Simulation summary

According to DFT-r2SCAN, Nb on Si's site at the Si core of the 90° Shockley partial in SiC (F-43m) (Burgers vector 1/6⟨112⟩, line along ⟨110⟩, glide plane (111), core structure: glide set, with the double-period reconstruction, one defect per 12.3 Å of line) has a nearest-neighbor distance of Nb at the dislocation core, charge state +1 of 2.03 angstrom, a Loewdin partial charge of the niobium atom at the dislocation core, for overall defect charge +1 of 1.22 e, a distance r from the core center, most stable site, charge state +1 of 1.9 angstrom and a Voronoi excess volume, before segregation, of its most favourable core site at charge +1 of 9.2 %.